orthorhombic BiCa<sub>2</sub>KO<sub>5</sub> in Immm by DFT (r2SCAN) => theoretical energy band gap 1.85 eV